Q: What does r²SCAN+rVV10 give for vacancy-compensated Ba-doped Pca2₁ Hf0.5Zr0.5O2, Ba on 3.12% of cation sites and vacancies on 1.56% of O sites (clamped to the polar phase's (001) plane at +1% biaxial strain, in its own lowest orientation, one quasi-random Zr16Hf15BaO63 cell)?
A: The effective coordination number of O is 3.3 and the mean bond length of O is 2.139 Å.

Q: What does r²SCAN+rVV10 give for zinc blende Zn0.67Mg0.33O with Ti on 4.17% of the cation sites and compensating vacancies on 4.17% of the cation sites (stress-free, one quasi-random Zn28Mg16Ti2O48 cell)?
A: The effective coordination number of O is 3.7 and the mean bond length of O is 1.952 Å.

Task: estimate the r²SCAN+rVV10 result for antipolar orthorhombic (Pbca) HfO2 with Y on 12.5% of the cation sites and Mo on 6.25% of the cation sites (stress-free, one quasi-random Hf26Y4Mo2O64 cell).
Answer: effective coordination number of O 3.3 and mean bond length of O 2.121 Å

Task: estimate the r²SCAN+rVV10 result for tetragonal (P42/nmc) ZrO2 with La on 6.25% of the cation sites, Sc on 6.25% of the cation sites and compensating vacancies on 3.12% of the O sites (stress-free, one quasi-random Zr28La2Sc2O62 cell) (remark: the tetragonal cell is distorted, and is tetragonal only on average).
Answer: effective coordination number of O 3.4 and mean bond length of O 2.157 Å